First-principles data

ZrO2 (polar orthorhombic Pca2₁) doped with Zn on 3.12% of the cation sublattice and charge-balanced by vacancies on 1.56% of O sites, (001) growth plane, 0% biaxial strain, disorder represented by a single quasi-random Zr31ZnO63 supercell by r²SCAN+rVV10 -> effective coordination number of Zn 5.0, average bond length lav of Zn 2.084 Å, effective coordination number of Zr 6.7, average bond length lav of Zr 2.142 Å, effective coordination number of O 3.4, average bond length lav of O 2.140 Å
bare rutile SnO2(110), reaction Sn* + 4 CH3COOH(g) → Sn vacancy holding 4 H + Sn(CH3COO)4(g) at a top Sn atom (originally bonded to 5 O), 1.29 nm² cell by RPBE//r²SCAN+rVV10 (remark: r2SCAN+rVV10 missed its lab check on which materials etch; sensitive to the slab's thickness) -> net reaction energy per atom removed -1.30 eV
gold (space group Fm-3m, No. 225), under (111)[-1-12] shear, all other stress components relaxed by r2SCAN (remark: not checked against measurements; approximate; only a few wavevectors were tested) -> elastic-instability-limited theoretical strength (true stress) 1.34 GPa, engineering shear strain γ at first instability 8.7 %
(10-14)-oriented NiCl2 surface, reaction Ni* + 2 Cl* + 2 iPrOH(g) → Ni vacancy + Ni(OiPr)2(g) + 2 HCl(g) at a top Ni atom (originally bonded to 5 Cl), 1.44 nm² supercell by RPBE//r²SCAN+rVV10 (remark: r2SCAN+rVV10 missed its lab check on which materials etch) -> net reaction energy per atom removed 2.66 eV